Calculated properties

Within r²SCAN+rVV10, monolayer MoS2 with 2.9 × 10¹⁴ cm⁻² of adsorbed hydrogen (1.40 nm² supercell) (remark: a rebuilt layer, which a real surface needn't reach; from a provisional projection) is found to have an initial mean ICOHP of intact Mo–S backbonds, surface Mo later bonded to 2 added H of -3.46 eV and an avg. ICOHP (Mo–S back bonds, intact), after modification, surface Mo bound to 2 added H of -3.48 eV.